At the DFT (r2SCAN) level, orthorhombic ordered Rb₀.₅Li₀.₅Br in Immm, orthorhombic shows a theoretical band-gap energy of 4.91 eV.
According to AM05, rhombohedral In₄Al₃As₂P₅ in R3m, rhombohedral has a theoretical band-gap energy of 0.67 eV.
According to SCAN, PtRhSi in F-43m has a theoretical band-gap energy of 0.00 eV.
At the hybrid DFT (HSE06) level, InGa2AlSb3As in Amm2 shows a theoretical band-gap energy of 0.60 eV.
According to hybrid DFT (HSE06), tetragonal CaMo₂O₄ in I4₁/amd, tetragonal (+3.6% uniaxial deformation along [100]) has a theoretical band-gap energy of 1.99 eV.
According to rMGGAC, monoclinic BiRhI₆ in C2, monoclinic has a theoretical band-gap energy of 1.53 eV.
According to HSE06+D3(BJ), monoclinic HfVI₆ in C2/m, monoclinic (under biaxial strain of +1.5% in the (0001) plane, other dimensions fixed) has a theoretical band-gap energy of 2.44 eV.
At the hybrid DFT (HSE06) level, orthorhombic MgHg₂Pb₂S₅ in Imm2, orthorhombic shows a theoretical band-gap energy of 1.47 eV.